compound  system  theory  remark  initial-state oxygen 1s core-electron binding energy minus its mean value in the film without defects [eV]  initial-state O 1s core-level binding energy shift relative to the same atom in the defect-free structure [eV]
amorphous InGaZnO4 (cooled at 3 K/ps)  O atom (bonded to 2 In and 1 Ga; 2.90 Å from the defect) at interstitial H (charge +1; as a hydroxyl; nearest metals Zn at 2.3 Å, In at 2.7 Å, In at 2.7 Å, In at 2.8 Å and Zn at 3.0 Å)  r²SCAN  not checked against measurements; a learned potential made the glass; without the cell's charged background, about 0.2 eV higher per unit of positive charge; with the core hole its sign may differ  0.18  0.06